| formula | system | method | remark | segregation energy at the most stable site, relative to the most stable site in bulk Mo (negative = bound) [eV] |
|---|---|---|---|---|
| Al in bcc Mo (at the Σ3 (110) twist GB) | 1.19 solutes per nm² of boundary | PBEsol | the same calculation in r2SCAN missed its lab check; the solute's site lies off the boundary plane | 0.05 |